First-principles data

Crystal  Space group  Case  Method  Remark  Result
F on O's site in amorphous In-Ga-Zn oxide (In:Ga:Zn = 2:2:1)  -  at an O site originally bonded to In at 2.10 Å, In at 2.11 Å, In at 2.16 Å, In at 2.65 Å, Fermi level at the conduction band minimum, against ½F2 and ½O2  HSE06  a learned potential made the glass; not checked against measurements; one site in one model  E_f (q = +1) -0.92 eV
oxygen-vacancy–sulfur complex near the interface of an amorphous HfO2 film on amorphous In2O3  -  at a depth of 5.4 Å in amorphous HfO2 from interface 1  HSE06  one site in one model; shallow levels aren't counted; the defect moves or rebonds away from this site; includes a wider rearrangement of the stack; a more oxidized form may be more stable; its depth differs with its charge  only stable charge state within the gap of amorphous In2O3 6 e
a-In-Zn-O (cation ratio In:Zn = 5:1)  -  In atom (bonded to 5 O; to 6 O without the defect; 2.44 Å from the defect) at an O vacancy holding one H (charge +1; as H on metal; the missing O was bonded to 3 In; nearest metals In at 2.1 Å, In at 2.3 Å, In at 2.4 Å, Zn at 3.1 Å and In at 3.8 Å)  LAK on r2SCAN geometries  such values missed their lab check, which had only other elements; a learned potential made the glass; the sign means little, as η is near 1  C_Q (e²qQ/h) of ¹¹⁵In -224 MHz
Fd-3m diamond containing 5.5×10²¹ cm⁻³ of substitutional Si (3.12% of all C sites)  -  periodically doped with neutral impurities, r2SCAN cell parameters from before doping, excluding SOC  HSE06 on r2SCAN geometries  not checked against measurements  doping-induced valence band edge shift (aligned at the host cores) 0.212 eV; spectral weight retained by the valence band edge 91 %; VBM weight on Si 5.7 %; CBM energy of the doped crystal relative to the pristine CBM, after alignment at the host cores -0.112 eV; conduction-band-edge spectral weight after doping 95 %; Si character of the CBM 9.4 %
ferroelectric Pca2_1 ZrO2(001) film sandwiched between Ti-terminated TiN(111) electrodes under short-circuit conditions  -  8 cation planes thick, rock-salt TiN strained to fit the film, abrupt single-domain model, polarization counted from cubic fluorite, with 1/2 O removed and 1/2 N added for each outermost cation at its top interface, polarized toward the top interface, planes counted from the interface that the polarization points away from  r2SCAN+rVV10  not checked against measurements  average cation charge from Bader analysis in cation layer 7 2.64 e; average cation charge from Bader analysis in cation layer 8 1.98 e
S-covered CoSi2(111), Si-Co-Si trilayer terminated (3.6 S per nm², starting from the bare surface)  -  A = 1.10 nm² per surface cell  RPBE//r2SCAN+rVV10  a rebuilt layer, which a real surface needn't reach  electron work function 5.07 eV; ΔWF vs. unmodified surface 0.02 eV
transition state in the aqueous oxidation of the Si-Si bond of SiH(OSiH3)(SiH3)-SiH3 (a cluster model of silicon's native oxide) by H2O2 with HCl  -  3 further explicit waters, etchant at 1 mol/L, its parts already together, one-step oxidation; at this point: 2 Si-O bonds form, Si-Si breaks, O-O breaks and 2 H transfers  ωB97M-V/SMD//B3LYP-D4  -  Wiberg bond index (WBI) for the Si-Si bond to the departing group 0.82; central Si atomic charge (IAO) 0.81 e; IAO partial charge of the leaving silicon atom 0.34 e; Si-O Wiberg bond order (forming bond) 0.42
aqueous cleavage of the Ti-N bond of Ti(OOH)(OH)2-NHTi(OH)3 (a cluster model of titanium nitride in peroxide) by HO2⁻ (keeping its O-O bond)  -  extra explicit waters: 3, etchant: 1 M, path: new group binds to the metal first  PBE0-D3(BJ)/SMD//B3LYP-D4  this method missed its lab check; the metal has fewer neighbors than in many solids, so may react far more easily than its film; the metal may hold too few waters; ωB97M-V's barriers on metals are below measured ones; forms with a further bridge, which can be much lower, were left out  ΔG‡(25 °C, largest rise from reactants or any earlier minimum) 44.9 kJ/mol; log10 of the Eyring rate constant per bond (s⁻¹) at 25 °C and 1 M etchant 4.9
cubic BN  -  magnesium substituting for boron adjacent to an interstitial hydrogen atom, charge +1, spin 1/2, about Cs symmetry, nucleus: N with 3 B at 1.52 Å and 1 Mg at 1.86 Å, with the most spin  HSE06  probably depends on the cell's size  ¹⁴N HFC principal value Aii (lowest in magnitude) -3.55 MHz; ¹⁴N principal hyperfine coupling constant (middle by magnitude) -3.56 MHz; largest-magnitude principal component of the nitrogen-14 hyperfine interaction 52.9 MHz; core-polarization contribution to the ¹⁴N isotropic hyperfine coupling constant -18.8 MHz
clean Si(001)-2×1  -  band of the antisymmetric Ge-H stretch of GeH2 bonded to Ge (one mode per cell) at the reacting site after the step Ge2H6(g) → Ge2H5* + H* (at neighbouring atoms of two dimers in one row (bare Si and bare Ge)), 2.4 nm² cell  PBEsol  not checked against measurements; the product may have lower forms  per-cell infrared absorption intensity for light polarized normal to the surface 0.2 km/mol
the gas-phase insertion B(CH3)3 + GeH2 → CH3B(CH3)GeH2CH3  -  -  ωB97M-V//ωB97X-D3(BJ)  this method missed its lab check on activation energies  enthalpy of the singlet transition state for step 2 of 2 relative to the separated reactants at 298 K -46.8 kJ/mol
Ir  Fm-3m  randomly placed Mg atoms on Ir sites, 5.8 per 100 lattice sites  PBEsol  -  typical Mg–Mg NN distance 3.45 Å; typical nearest-neighbor distance from Mg to Ir 2.70 Å; typical Ir–Ir NN distance 2.69 Å
a single Mg adatom on Rh(100)  -  -  RPBE  the same calculation in r2SCAN+rVV10 missed its lab check on barriers  activation energy for adatom hopping along the easiest direction 0.492 eV
W(110) (clean)  -  gain peak (mostly the C-O stretch of CO bonded to Mo; the higher in wavenumber of 2 such) in the infrared difference spectrum (after less before, reacting groups only, field normal to the surface, 20 cm-1 line width) of the step Mo(CO)6 → Mo(CO)5* + CO*, A_cell = 1.1 nm²  r2SCAN+rVV10  such values missed their lab check in r2SCAN+rVV10; the product may have lower forms  vibrational frequency in the harmonic approximation 2102 cm^-1
TaSi2  P6222, No. 180  freestanding nanowire (growth direction [2-1-10], diameter 0.83 nm), 18 atoms per unit cell, composition Ta6Si12  PBEsol + non-self-consistent spin-orbit coupling on rescaled r2SCAN geometries  partly reconstructed from the ideal cut  density of states at the Fermi level 0.292 states/(eV atom)
Ti(CH3)Cl3(ads) → TiCl3(ads) + CH3(ads) on Si-terminated TiSi2(111) (C54 phase) precovered with 5.9×10¹⁴ I atoms/cm²  -  lateral cell area: 1.36 nm²  r2SCAN+rVV10//rev-vdW-DF2  the same calculation in rev-vdW-DF2 missed its lab check on clean surfaces' barriers; the layer has a lower arrangement that the search missed; only an estimate, as no saddle converged; it binds differently on the clean surface  ETS(covered) − ETS(clean), both relative to the gas phase 0.95 eV